First-principles data

When an O atom (neighbours Ga at 1.81 Å (which has 5 O), Zn at 1.92 Å (4 O), Zn at 1.93 Å (4 O); 3.36 Å from the defect) at an O vacancy (charge 0; the missing O was bonded to 2 In and 1 Ga; nearest metals Ga at 1.2 Å, In at 1.8 Å, In at 2.6 Å, Ga at 3.3 Å and Zn at 3.6 Å) in amorphous InGaZnO4 of low density (5.53 g/cm³) is calculated with HSE06 ΔSCF on r2SCAN geometries (remark: not checked against measurements; a learned potential made the glass), the XPS chemical shift ΔEb of the O 1s level relative to its mean in the defect-free film is -1.20 eV.
We ran PBEsol ΔSCF on r2SCAN+rVV10 geometries on an O atom (in C10H12HfLaO3; bonded to Hf and La; accepting an H bond from O) of the adsorbed product of the step Hf-O-H* + LaCp3 → Hf-O-La(C5H5)2* + CpH (earlier: HfCl4 binds at O-H and loses Cl as HCl, then H2O replaces the grafted group's Cl with OH, releasing HCl (three times)) on α-cristobalite SiO2(101) with 4.9 Q³ silanols/nm² (θ = 0.61 nm⁻²) (remark: not checked against measurements; the product may have lower forms) and found that its O 1s binding energy shift relative to O bonded to 2 H in gas-phase H2O is -4.22 eV.